First-principles data

Formula, Space group, Functional, Result
monoclinic TlHgCoCl5, "C2/c, #15", r2SCAN+U+rVV10, NN Co–Cl separation 2.27 Å; NN Hg–Cl separation 2.48 Å; NN Tl–Cl separation 3.15 Å
ReB2-type OsB2, -, r2SCAN meta-GGA, D(E_F) with spin-orbit interaction 0.28 per eV per atom; E_coh (SOC) 6.93 eV atom⁻¹
LaAlTe2, Pm, r2SCAN+rVV10, NN Al–Te separation 2.68 Å; NN La–Al separation 3.28 Å
tetragonal Ba3ZrRuO7, "I4mm, #107", r2SCAN meta-GGA, elastic stiffness constant C11 240 GPa; elastic stiffness constant C12 55.0 GPa; elastic stiffness constant C13 78.3 GPa; elastic stiffness constant C33 222 GPa; elastic stiffness constant C44 51.8 GPa; elastic stiffness constant C66 72.0 GPa
triclinic C12H13Cl3N4O, "P-1, #2", r2SCAN with spin–orbit coupling, magnitude of the valence-band spin splitting 0.00 meV; k-linear spin-splitting coefficient of the valence band 0.00 eV Å; conduction-band spin splitting 0.00 meV; spin-splitting coefficient α_CB 0.00 eV Å
Na3MgHP2O8, P-1, r2SCAN meta-GGA, elastic stiffness constant C45 4.3 GPa; elastic stiffness constant C46 4.2 GPa; elastic stiffness constant C56 6.8 GPa
orthorhombic BaZnS2, "Pnma, #62", r2SCAN+rVV10, formation energy -1.7 eV atom⁻¹
tetragonal GaPO4, "I-4, #82", r2SCAN meta-GGA, principal EFG component V_zz at the Ga site 0.67 ×10²¹ V/m²; (V_xx − V_yy)/V_zz at the Ga site 0.00; size of the Ga NMR quadrupolar coupling C_Q 2.77 MHz; highest zero-field quadrupole resonance frequency of the Ga nuclei 1.39 MHz; principal EFG component V_zz at the P site -0.152 ×10²¹ V/m²; (V_xx − V_yy)/V_zz at the P site 0.00